Computed values

| crystal | space group | system | functional | remark | result |
|---|---|---|---|---|---|
| cubic AsB | F$\bar{4}$3m | in tension along [210], other stresses relaxed | RPBE | - | true axial stress σ$_{t}$ under 1% tensile strain 2.62 GPa; true axial stress σ$_{t}$ under 2.5% tensile strain 6.38 GPa; true axial stress σ$_{t}$ under 5% tensile strain 12.1 GPa; true axial stress σ$_{t}$ under 7.5% tensile strain 17.1 GPa; true axial stress σ$_{t}$ under 10% tensile strain 21.4 GPa; true axial stress σ$_{t}$ under 12.5% tensile strain 24.9 GPa |
| SiH$_{2}$I$_{2}$* dissociation to SiHI$_{2}$* and H* on CH$_{3}$CH(CH$_{3}$)O-precovered (4.4 nm⁻²), Si-terminated C54-TiSi$_{2}$(111) | - | 1.36 nm² cell | optB88-vdW//rev-vdW-DF2 | the same calculation in rev-vdW-DF2 missed its lab check on clean surfaces' barriers; the surface itself rearranges; the layer rearranges into a lower form than its reference; an adsorbed state may be short-lived; the layer has a lower arrangement that the search missed; counts from the reactant's rearranged layer; the top may be too high, as its layer is in a higher form than the reactant's; the search may have missed a lower arrangement of the layer | reaction barrier measured from the adsorbed reactant 2.11 eV |